Calculated properties

With r²SCAN, we obtain for In2Pd2ZnAu (#8) a density of states within about 0.4 eV of the Fermi level of 0.253 states/eV per atom.
With r²SCAN, we obtain for neutral interstitial chromium in CrMgF6 (#149) (24-atom cell) a net spin moment of the cell of 12 μB and a largest spin moment on one atom of 2.573 μB.